Simulation summary

compound & symmetry & method & result \\
\hline
MnNi₂SbO₆ & P1, triclinic & r2SCAN+U & elastic constant C11 324 GPa; elastic constant C12 145 GPa; elastic constant C13 134 GPa; elastic constant C22 294 GPa; elastic constant C23 125 GPa; elastic constant C33 289 GPa \\
CuYSeS & P3m1, trigonal & DFT-r2SCAN & elastic constant C11 132 GPa; elastic constant C12 49.9 GPa; elastic constant C13 45.2 GPa; elastic constant C33 122 GPa; elastic constant C44 25.0 GPa; elastic constant C14 8.7 GPa \\
Nb₂GdO₆ & P1̄, triclinic & DFT-r2SCAN & elastic constant C45 16.2 GPa; elastic constant C46 -0.9 GPa; elastic constant C56 -10.2 GPa \\
Ba2Ag5Ga5 & Amm2 & DFT-r2SCAN & elastic constant C44 25.9 GPa; elastic constant C55 34.2 GPa; elastic constant C66 26.0 GPa \\
Ag₄PdY₅ & P4/mmm, tetragonal & DFT-r2SCAN & elastic constant C11 114 GPa; elastic constant C12 56.8 GPa; elastic constant C13 59.4 GPa; elastic constant C33 110 GPa; elastic constant C44 31.6 GPa; elastic constant C66 32.7 GPa \\
Al₃RuZr₃Si₂ & P6̄2m, hexagonal & DFT-r2SCAN & elastic constant C11 231 GPa; elastic constant C12 92.3 GPa; elastic constant C13 101 GPa; elastic constant C33 246 GPa; elastic constant C44 105 GPa \\
Ga₂CoLa & Cmcm, orthorhombic & DFT-r2SCAN & elastic constant C44 43.1 GPa; elastic constant C55 72.8 GPa; elastic constant C66 19.8 GPa \\
VZr₄N₄ & I4/m, tetragonal & DFT-r2SCAN & elastic constant C16 -1.9 GPa \\
La₆Ge₂Sb₃Te & C2/m, monoclinic & r2SCAN+rVV10 & elastic constant C11 125 GPa; elastic constant C12 21.2 GPa; elastic constant C13 24.3 GPa; elastic constant C22 92.9 GPa; elastic constant C23 59.6 GPa; elastic constant C33 89.4 GPa \\
Sc₅CP₂ & Pbam, orthorhombic & DFT-r2SCAN & elastic constant C11 119 GPa; elastic constant C12 67.5 GPa; elastic constant C13 70.7 GPa; elastic constant C22 219 GPa; elastic constant C23 63.4 GPa; elastic constant C33 208 GPa \\
InCa₂SbO₆ & C2/m, monoclinic & DFT-r2SCAN & elastic constant C11 262 GPa; elastic constant C12 84.3 GPa; elastic constant C13 124 GPa; elastic constant C22 265 GPa; elastic constant C23 112 GPa; elastic constant C33 274 GPa \\
indium trifluoride & R3̄c, rhombohedral & DFT-r2SCAN & elastic constant C11 41.2 GPa; elastic constant C12 -8.5 GPa; elastic constant C13 23.1 GPa; elastic constant C33 72.4 GPa; elastic constant C44 41.5 GPa; elastic constant C14 -19.5 GPa \\
GaCu₂NiLa & Imm2, orthorhombic & DFT-r2SCAN & elastic constant C11 130 GPa; elastic constant C12 70.3 GPa; elastic constant C13 88.3 GPa; elastic constant C22 126 GPa; elastic constant C23 93.0 GPa; elastic constant C33 133 GPa \\
chromium diarsenide & Pnnm, orthorhombic & DFT-r2SCAN & elastic constant C11 208 GPa; elastic constant C12 61.7 GPa; elastic constant C13 64.7 GPa; elastic constant C22 223 GPa; elastic constant C23 31.1 GPa; elastic constant C33 142 GPa \\
Fe₂Cs₄S₅ & P1̄, triclinic & r2SCAN+rVV10 & elastic constant C44 13.7 GPa; elastic constant C55 8.6 GPa; elastic constant C66 14.1 GPa; elastic constant C14 -0.6 GPa; elastic constant C15 -3.7 GPa; elastic constant C16 -3.2 GPa \\
ScZr4 & Imma & DFT-r2SCAN & elastic constant C11 147 GPa; elastic constant C12 40.3 GPa; elastic constant C13 69.3 GPa; elastic constant C22 180 GPa; elastic constant C23 32.0 GPa; elastic constant C33 159 GPa \\
HgCuSeBr & Pmma, orthorhombic & r2SCAN+rVV10 & elastic constant C44 9.8 GPa; elastic constant C55 11.9 GPa; elastic constant C66 15.4 GPa \\
MoV₅Sb₂ & P4̄m2, tetragonal & DFT-r2SCAN & elastic constant C11 369 GPa; elastic constant C12 111 GPa; elastic constant C13 112 GPa; elastic constant C33 359 GPa; elastic constant C44 80.8 GPa; elastic constant C66 89.1 GPa \\
Al₆Ti₂Si & C2/m, monoclinic & DFT-r2SCAN & elastic constant C44 94.3 GPa; elastic constant C55 79.0 GPa; elastic constant C66 75.6 GPa; elastic constant C15 1.3 GPa; elastic constant C25 -4.7 GPa; elastic constant C35 15.8 GPa \\
Ga₂Ir₄Sr₃ & C2/m, monoclinic & DFT-r2SCAN & elastic constant C11 121 GPa; elastic constant C12 43.5 GPa; elastic constant C13 58.2 GPa; elastic constant C22 181 GPa; elastic constant C23 92.4 GPa; elastic constant C33 157 GPa \\
Y₃PS₆ & Cmc2₁, orthorhombic & DFT-r2SCAN & elastic constant C11 119 GPa; elastic constant C12 35.0 GPa; elastic constant C13 27.6 GPa; elastic constant C22 102 GPa; elastic constant C23 23.2 GPa; elastic constant C33 92.5 GPa \\
C₂₈H₃₂Cl₂MnN₈O₂ & P1̄, triclinic & r2SCAN+rVV10 & elastic constant C24 3.1 GPa; elastic constant C25 -2.6 GPa; elastic constant C26 -2.7 GPa; elastic constant C34 -0.1 GPa; elastic constant C35 -1.1 GPa; elastic constant C36 -1.2 GPa \\
CrAgF₄ & P2₁/c, monoclinic & r2SCAN+U & elastic constant C11 92.5 GPa; elastic constant C12 54.3 GPa; elastic constant C13 43.3 GPa; elastic constant C22 98.8 GPa; elastic constant C23 62.6 GPa; elastic constant C33 110 GPa \\
La3Sn2O & Pnma & DFT-r2SCAN & elastic constant C11 78.9 GPa; elastic constant C12 45.6 GPa; elastic constant C13 29.0 GPa; elastic constant C22 79.8 GPa; elastic constant C23 39.6 GPa; elastic constant C33 86.1 GPa \\